Calculations on Cr_Si in 3C-carborundum [F-43m, No. 216] (3C polytype, charge +1, spin 1/2, about D2d symmetry, nucleus: Cr with 4 C at 1.89 to 1.90 Å, part of the defect and with the most spin) with HSE06 (remark: not checked against measurements) yield a CQ(⁵³Cr) of -28.2 MHz and a η_EFG of 0.00. Calculations on Cr_La in A-type lanthanum sesquioxide (charge 0, spin 3/2, about Cs symmetry, nucleus: Cr with 4 O at 1.86 to 1.94 Å, part of the defect and with the most spin) with r²SCAN on HSE06 geometries (remark: not checked against measurements) yield a CQ(⁵³Cr) of -22.1 MHz. Calculations on Cr_Zr in monoclinic zirconium(IV) oxide (charge -2, spin 2, about C1 symmetry, nucleus: Cr with 4 O at 1.98 to 2.12 Å, part of the defect and with the most spin) with r²SCAN on HSE06 geometries (remark: not checked against measurements) yield a CQ(⁵³Cr) of -8.81 MHz. Calculations on interstitial Cr in diamond-cubic Ge [Fd-3m] (at the measured lattice, charge +1, spin 5/2, about Td symmetry, nucleus: Cr with 10 Ge at 2.57 to 2.86 Å, part of the defect and with the most spin) with HSE06 (remark: not checked against measurements) yield a CQ(⁵³Cr) of 0.00 MHz.